1. Hf2TiC3 (P-3m1): r2SCAN+rVV10 D(E) averaged from about 0.4 eV below to about 0.4 eV above E_F 0.129 states/eV per atom
2. cubic ZrNi₄Zn (F-43m), titanium replacing zirconium, 1 in 4: GGA-PBEsol D(E) averaged from about 0.4 eV below to about 0.4 eV above E_F 0.712 states/eV per atom